Simulation summary

Task: estimate the r²SCAN+rVV10 result for 4H-SiC(0001), with one H on each top Si atom, after adsorbing 4.1 HF per nm² (0.98 nm² cell) (remark: a rebuilt layer, which a real surface needn't reach; from a provisional projection; on the hexagonally stacked one of this polytype's two terraces).
Answer: mean F-Si ICOHP (added F bonded to 1 Si) -8.84 eV and mean F-Si bond order ICOBI (added F bonded to 1 Si) 0.67

Task: estimate the PBEsol ΔSCF on r²SCAN geometries result for an arsenic-on-boron antisite (As_{B}) in zinc-blende BAs (charge +2, atom: As with 4 As at 2.35 Å, part of the defect) (remark: such values missed their lab check; less sure, as charge may have moved towards the hole).
Answer: core-level As 3d binding-energy shift (relative to the perfect crystal) 1.61 eV